Task: estimate the PBEsol result for Fe3In2B2 (space group Cmmm).
Answer: D(E) averaged from about 0.2 eV below to about 0.2 eV above EF 0.741 states/eV per atom, spin polarization around the Fermi energy -49.07 % and maximum spin magnetic moment on a single atom 2.196 Bohr magnetons

Task: estimate the PBEsol+SOC result for CoUP2 (space group P4/nmm, no. 129).
Answer: D(E) averaged from about 0.2 eV below to about 0.2 eV above EF 1.663 states/eV per atom, maximum spin magnetic moment on a single atom 0.957 Bohr magnetons and largest magnitude of the atomic orbital moment μL 1.136 Bohr magnetons

Q: What does LDA give for Co2FePtNi2 (space group P4mm)?
A: The D(E) averaged from about 0.2 eV below to about 0.2 eV above EF is 1.271 states/eV per atom, the spin polarization around the Fermi energy is -70.41 % and the maximum spin magnetic moment on a single atom is 2.572 Bohr magnetons.

Task: estimate the PBEsol result for Au5PtRuFe (space group Pmm2, no. 25).
Answer: D(E) averaged from about 0.2 eV below to about 0.2 eV above EF 0.711 states/eV per atom, spin polarization around the Fermi energy 0.30 %, shear modulus (VRH average) 41.90 GPa, isotropic Young's modulus in the Voigt–Reuss–Hill (VRH) scheme 117.3 GPa, maximum spin magnetic moment on a single atom 3.050 Bohr magnetons and Poisson's ratio from the Hill-averaged bulk and shear moduli 0.400

Task: estimate the BEEF-vdW result for Ba2RhPdSn4 (space group Amm2) (at 3 GPa).
Answer: D(E) averaged from about 0.2 eV below to about 0.2 eV above EF 0.455 states/eV per atom

Q: What does r²SCAN give for CoRu5 (space group P2/m, no. 10) (at the lattice parameters of Fe5Co) (remark: doubtful: a control may not isolate what it is meant to, or may not be quite as described)?
A: The D(E) averaged from about 0.2 eV below to about 0.2 eV above EF is 1.184 states/eV per atom.

Task: estimate the PBEsol result for W5Mn (space group Cmmm).
Answer: D(E) averaged from about 0.2 eV below to about 0.2 eV above EF 0.859 states/eV per atom, spin polarization around the Fermi energy 41.96 %, shear modulus (VRH average) 131.2 GPa, isotropic Young's modulus in the Voigt–Reuss–Hill (VRH) scheme 341.9 GPa, maximum spin magnetic moment on a single atom 1.461 Bohr magnetons and Poisson's ratio from the Hill-averaged bulk and shear moduli 0.303

Q: What does r²SCAN give for Si7C (space group Pm) (at 2.5 GPa)?
A: The D(E) averaged from about 0.2 eV below to about 0.2 eV above EF is 0.055 states/eV per atom.

Q: What does r²SCAN give for ordered Al0.5Ga0.5 (space group R-3m, no. 166)?
A: The D(E) averaged from about 0.2 eV below to about 0.2 eV above EF is 0.381 states/eV per atom, the Fermi velocity averaged over the Fermi surface is 14.88 10⁵ m/s and the energy relative to the Amm2 phase is -16.35 meV atom⁻¹.

Q: What does vdW-DF-C09 give for FeCoNi2 (space group Pmm2)?
A: The D(E) averaged from about 0.2 eV below to about 0.2 eV above EF is 0.736 states/eV per atom, the spin polarization around the Fermi energy is -52.83 % and the maximum spin magnetic moment on a single atom is 2.654 Bohr magnetons.

Q: What does PBEsol+SOC give for GaVO3 (space group P63/mmc, no. 194)?
A: The D(E) averaged from about 0.2 eV below to about 0.2 eV above EF is 0.934 states/eV per atom, the maximum spin magnetic moment on a single atom is 1.879 Bohr magnetons and the largest magnitude of the atomic orbital moment μL is 0.081 Bohr magnetons.

Q: What does WC give for InPt2 (space group P63/mmc, no. 194) (+2% biaxial strain parallel to (0001))?
A: The D(E) averaged from about 0.2 eV below to about 0.2 eV above EF is 0.399 states/eV per atom, the E_strain is 17.31 meV atom⁻¹ and the direction-averaged in-plane stress σip (positive for tension) is 7.692 GPa.

Q: What does PBEsol give for Ni3Pt2CoFe2 (space group Pmmm, no. 47) (at p = 4 GPa)?
A: The D(E) averaged from about 0.2 eV below to about 0.2 eV above EF is 0.682 states/eV per atom, the spin polarization around the Fermi energy is -42.92 % and the maximum spin magnetic moment on a single atom is 2.896 Bohr magnetons.

Task: estimate the r²SCAN result for CuAuPS4 (space group I-4, no. 82).
Answer: D(E) averaged from about 0.2 eV below to about 0.2 eV above EF 0.551 states/eV per atom

Q: What does PBEsol give for AlB3As4 (space group R3m, no. 160) (+3% uniaxial strain parallel to [1-100])?
A: The D(E) averaged from about 0.2 eV below to about 0.2 eV above EF is 0.062 states/eV per atom, the E_strain is 8.022 meV atom⁻¹ and the uniaxial stress (tension positive) is 5.599 GPa.

Task: estimate the r²SCAN result for TiNi3 (space group Pmmn).
Answer: D(E) averaged from about 0.2 eV below to about 0.2 eV above EF 0.467 states/eV per atom, shear modulus (VRH average) 85.11 GPa, isotropic Young's modulus in the Voigt–Reuss–Hill (VRH) scheme 224.9 GPa, Poisson's ratio from the Hill-averaged bulk and shear moduli 0.321, polycrystalline P-wave velocity 6.313 km s⁻¹ and transverse wave speed cT in a polycrystalline solid 3.239 km s⁻¹